When the (0 1 0) face of Hf3P (Cmcm) (d_slab = 10.2 Å) is calculated with r2SCAN, the electronic density of states near the Fermi level (within about 0.2 eV) is 0.872 states/eV per atom.

We ran r2SCAN on the (1 1 0) face of Ba4PtAg2 (C2/m) (d_slab = 9.0 Å) and found that its electronic density of states near the Fermi level (within about 0.2 eV) is 0.735 states/eV per atom.